With WC, we obtain for BeCdZn2Se4 (R3m) a computed smallest direct gap of 0.906 eV.